Computed values

With HSE06 at r2SCAN's lattice, we obtain for interstitial carbon ($\mathrm{C_{i}}$) in β-silicon carbide (3C polytype, charge +2, D2d symmetry) a C-C bond distance at the defect site of 1.257 Å.
With r2SCAN+rVV10, we obtain for a C atom (bonded to 2 C and N, and to Ta of the surface) of intact adsorbed aniline on pristine Ta(110) (adsorbed at an areal density of 0.81/nm²) a C-C bond distance of 1.42 Å, a d(C–N) of 1.43 Å, a C(adsorbate)-Ta(surface) bond distance of 2.49 Å and a z − z(top heavy atom of the adsorbate-free surface) of 2.3 Å.